- a-InGaZnO4 at a low density of 5.24 g/cm³, Ga atom (bonded to 4 O; 3.91 Å from the defect) at interstitial H (charge +1; as a hydroxyl; nearest metals In at 2.6 Å, Zn at 2.7 Å, Zn at 2.7 Å, Zn at 2.7 Å and Ga at 3.3 Å): LAK on r²SCAN geometries (remark: such values missed their lab check; a learned potential made the glass) ⁷¹Ga quadrupole coupling constant (C_Q) 13.7 MHz